Calculated properties

Calculations on Hg3PCl3 in R-3m, No. 166 with r2SCAN+rVV10 yield a magnetic moment of 0.00 μB per atom.
Calculations on Th(NH2)N in P21/c with r2SCAN+rVV10 yield a magnetic moment of 0.00 μB per atom.
With DFT (r2SCAN), we obtain for Na3BaLaO4 in Pm, No. 6 a magnetic moment of 0.00 μB per atom.
With DFT (r2SCAN), we obtain for GdHTe in P-6m2 a magnetic moment of 0.00 μB per atom.
Calculations on Cs2SrF4 in I4/mmm, No. 139 with r2SCAN+rVV10 yield a magnetic moment of 0.00 μB per atom.
With r2SCAN+rVV10, we obtain for Au6In3Pb in P-3m1, No. 164 a magnetic moment of 0.00 μB per atom.
Calculations on ThAuGe in P63/mmc with r2SCAN+rVV10 yield a magnetic moment of 0.00 μB per atom.
Calculations on K4CO4 in C2/c, No. 15 with DFT (r2SCAN) yield a magnetic moment of 0.00 μB per atom.
Calculations on TiCoGa4Ge in P4/mmm, No. 123 with DFT (PBE) yield a magnetic moment of 0.00 μB per atom.
With optB86b-vdW, we obtain for AcCBr in C2/m, No. 12 a magnetic moment of 0.00 μB per atom.
With r2SCAN+rVV10, we obtain for double perovskite Ba2MgMoO6 a magnetic moment of 0.00 μB per atom.
With DFT (r2SCAN), we obtain for WC-type MoP a magnetic moment of 0.00 μB per atom.
With DFT (r2SCAN), we obtain for ZrCuGe in Pnma, No. 62 a magnetic moment of 0.00 μB per atom.
Calculations on Th2Pd2In in P4/mbm, No. 127 with DFT (r2SCAN) yield a magnetic moment of 0.00 μB per atom.
Calculations on Ca2Pt in Fm-3m, No. 225 with DFT (PBE) yield a magnetic moment of 0.00 μB per atom.
Calculations on MgZrAs2 in I4_1/amd, No. 141 with DFT (r2SCAN) yield a magnetic moment of 0.00 μB per atom.
With DFT (r2SCAN), we obtain for Ti2VSi5Sb in Pmmn, No. 59 a magnetic moment of 0.00 μB per atom.
With DFT (r2SCAN), we obtain for ThRu2Si2 in I4/mmm, No. 139 a magnetic moment of 0.00 μB per atom.
With DFT (r2SCAN), we obtain for K2ThF6 in P-62m a magnetic moment of 0.00 μB per atom.
With DFT (r2SCAN), we obtain for orthorhombic BaZn2As2 a magnetic moment of 0.00 μB per atom.
Calculations on Sr3YGaO6 in R-3c with DFT (r2SCAN) yield a magnetic moment of 0.00 μB per atom.
With DFT (r2SCAN), we obtain for IrBe in Pm-3m a magnetic moment of 0.00 μB per atom.
With DFT (r2SCAN), we obtain for AcOsSi in P4/nmm, No. 129 a magnetic moment of 0.00 μB per atom.
Calculations on MoNiP in P-62m, No. 189 with DFT (r2SCAN) yield a magnetic moment of 0.00 μB per atom.